Simulation summary

When a freestanding (001)-oriented Hf₀.₅Zr₀.₅O₂ thin film 6 cation layers thick, cut from the ferroelectric orthorhombic Pca2_1 phase (H₂O coverage of 3 per 26 Å² on each side, polar axis along [001], Hf and Zr on alternating planes, faces identified by the as-cut polarization) is calculated with HSE06 on r²SCAN+rVV10 geometries (remark: not checked against measurements; the film left that phase as it relaxed, and what it became depends on the search; some molecules are loosely bound and turn easily; sensitive to the arrangement of H), the vacuum level on the side the polarization points toward minus that on the opposite side is 0.30 eV.
We ran PBEsol on r²SCAN+rVV10 geometries on a freestanding (011)-oriented ZrO₂ thin film 8 cation layers thick, cut from the ferroelectric orthorhombic Pca2_1 phase (polar along c, each face carrying 3 NH₃ per 38 Å² surface cell) (remark: not checked against measurements; it may have no barrier to the lower form; some molecules are loosely bound and turn easily; sensitive to the arrangement of H; only metastable) and found that its vacuum level on the side the polarization points toward minus that on the opposite side is -0.68 eV.
When a freestanding (001)-oriented HfO₂ thin film 6 cation layers thick, cut from the ferroelectric orthorhombic Pca2_1 phase (polar axis along c, 2 H₂O adsorbed on each surface and 1 H⁺ transferred from the positive to the negative surface per 26 Å² cell) is calculated with HSE06 on r²SCAN+rVV10 geometries (remark: not checked against measurements; sensitive to the arrangement of H), the vacuum level on the side the polarization points toward minus that on the opposite side is 0.88 eV.
We ran r²SCAN on r²SCAN+rVV10 geometries on a freestanding AlN thin film with (0001) orientation and 6 cation layers derived from the wurtzite structure (P63mc) (2×2 in-plane cell, positive termination decorated with F⁻ and negative termination with H⁺, 4 of each per 33 Å²) (remark: not checked against measurements; unsure, as the film's gap is nearly or fully closed in r2SCAN+rVV10; sensitive to the arrangement of H) and found that its vacuum level on the side the polarization points toward minus that on the opposite side is 5.27 eV.
We ran r²SCAN on r²SCAN+rVV10 geometries on a freestanding ZnO thin film with (0001) orientation and 3 cation layers derived from the wurtzite structure (P63mc) (2 H⁺ on the negative surface balanced by as many OH⁻ on the positive surface, adsorbed in a 36 Å² (2×2) cell) (remark: not checked against measurements; sensitive to the arrangement of H) and found that its vacuum level on the side the polarization points toward minus that on the opposite side is -0.83 eV.
When a freestanding GaN thin film with (0001) orientation and 6 cation layers derived from the wurtzite structure (P63mc) (3 H⁺ on the negative surface balanced by as many NH₂⁻ on the positive surface, adsorbed in a 35 Å² (2×2) cell) is calculated with LDA on r²SCAN+rVV10 geometries (remark: not checked against measurements; sensitive to the arrangement of H), the vacuum level on the side the polarization points toward minus that on the opposite side is 1.37 eV.